Computed values

When the reaction AlH2(Me-amd)* → AlH2* + Me-amd* on Ir(111) (Me-amd: N,N'-dimethylacetamidinate) is calculated with optB88-vdW//rev-vdW-DF2 (remark: the same calculation in rev-vdW-DF2 missed its lab check), the energy of the transition state relative to the gas-phase reactant is -3.38 eV.

We ran r2SCAN+rVV10//rev-vdW-DF2 on the transfer of one hydrogen atom from CH3OH* to the surface, leaving CH3O*, on Ru(0001) initially covered with 1.9 EtCp groups/nm² (1.59 nm² cell) (remark: the same calculation in rev-vdW-DF2 missed its lab check on clean surfaces' barriers; any barrier to entering the layer is left out) and found that its energy of the transition state relative to the gas-phase reactant is -0.07 eV.

We ran r2SCAN+rVV10//rev-vdW-DF2 on the reaction Al(CH3CH(CH2)CH3)3* → Al(CH3CH(CH2)CH3)2* + CH3CH(CH2)CH3* on Al-terminated θ-CuAl2(001) precovered with 1.1 acac per nm² (1.83 nm² cell, acac: acetylacetonate) (remark: the same calculation in rev-vdW-DF2 missed its lab check on clean surfaces' barriers; the barrier may be too high, as the path starts above the reactants' lowest state; the layer rearranges into a higher form than its reference, and a lower one may exist) and found that its energy of the transition state relative to the gas-phase reactant is -1.05 eV.

We ran RPBE//rev-vdW-DF2 on the reaction SiBr2Cl2* → SiBrCl2* + Br* on Si-terminated TaSi2(10-12) and found that its energy of the transition state relative to the gas-phase reactant is 0.86 eV.

We ran RPBE//rev-vdW-DF2 on the reaction SiBr2I2* → SiBrI2* + Br* on Si-terminated hexagonal MoSi2(10-11) (remark: the surface itself rearranges) and found that its energy of the transition state relative to the gas-phase reactant is 1.08 eV.

We ran optB88-vdW//rev-vdW-DF2 on the surface reaction CO(ad) → C(ad) + O(ad) on Mo(110) with coadsorbed carbon at 8.9 atoms/nm² (1.12 nm² cell) (remark: the same calculation in rev-vdW-DF2 missed its lab check on clean surfaces' barriers; the layer has a lower arrangement that the search missed; the surface itself rearranges; the layer rearranges into a higher form than its reference, and a lower one may exist; may include a further rebuilding of the surface; any barrier to entering the layer is left out) and found that its energy of the transition state relative to the gas-phase reactant is -1.50 eV.

When the reaction Ti(N(CH3)2)3(Cp)* → Ti(N(CH3)2)2(Cp)* + N(CH3)2* on Si-terminated C49-TiSi2(021) (axes a < c < b) is calculated with RPBE//rev-vdW-DF2, the energy of the transition state relative to the gas-phase reactant is 1.80 eV.

When SiI3OC(CH3)(CHC(CH3)(O))* → SiI2OC(CH3)(CHC(CH3)(O))* + I* on Si-terminated NiSi2(111) is calculated with r2SCAN+rVV10//rev-vdW-DF2 (remark: the same calculation in rev-vdW-DF2 missed its lab check), the energy of the transition state relative to the gas-phase reactant is -1.49 eV.

We ran rev-vdW-DF2 on the reaction RhCp(CO)2* → RhCp(CO)* + CO* on Rh(111) precovered with 1.3 (Cp) per nm² (1.57 nm² cell) (remark: this method missed its lab check on clean surfaces' barriers) and found that its energy of the transition state relative to the gas-phase reactant is -3.12 eV.

We ran rev-vdW-DF2 on the reaction AlH(CH3)2* → AlH(CH3)* + CH3* on Al/Sc-terminated Al3Sc(111) precovered with 16.4 Al per nm² (1.16 nm² cell) (remark: this method missed its lab check on clean surfaces' barriers; the surface itself rearranges; counts from the reactant's rearranged layer) and found that its energy of the transition state relative to the gas-phase reactant is -1.08 eV and its energy of the transition state less that on the clean surface, both relative to the gas is 0.09 eV.

When the reaction Ni(EtCp)2* → Ni(cyclo[C(CHCH3)CHCHCHCH])(EtCp)* + H* on Ni(111) is calculated with RPBE//rev-vdW-DF2, the energy of the transition state relative to the gas-phase reactant is 0.92 eV.

We ran r2SCAN+rVV10//rev-vdW-DF2 on the reaction HCl* → Cl* + H* on Si-terminated CoSi2(111) precovered with 2.0 Co(Cp) per nm² (1.49 nm² cell) (remark: the same calculation in rev-vdW-DF2 missed its lab check on clean surfaces' barriers; the barrier may be too low, as DFT didn't follow the whole path; any barrier to entering the layer is left out) and found that its energy of the transition state relative to the gas-phase reactant is -0.63 eV.

When the bond scission of adsorbed CH3CHO that gives CH2CHO* and H* on copper (111) is calculated with RPBE//rev-vdW-DF2, the energy of the transition state relative to the gas-phase reactant is 1.62 eV.

We ran RPBE//rev-vdW-DF2 on the decomposition of chemisorbed or physisorbed AlF2I to surface-bound AlFI and F on Al/Rh-terminated RhAl(110) and found that its energy of the transition state relative to the gas-phase reactant is -0.69 eV.

When the surface reaction AlH2F* → AlH2* + F* on the Al-terminated γ-TiAl(110) surface is calculated with optB88-vdW//rev-vdW-DF2 (remark: the same calculation in rev-vdW-DF2 missed its lab check), the energy of the transition state relative to the gas-phase reactant is -1.36 eV.

When the reaction RuO4* → RuO3* + O* on Al-terminated RuAl(100) precovered with 16.7 O per nm² (1.07 nm² cell) is calculated with rev-vdW-DF2 (remark: this method missed its lab check on clean surfaces' barriers; the layer has a lower arrangement that the search missed; the surface itself rearranges; the layer rearranges into a lower form than its reference; a reactant or product has no intact minimum), the energy of the transition state relative to the gas-phase reactant is -3.62 eV.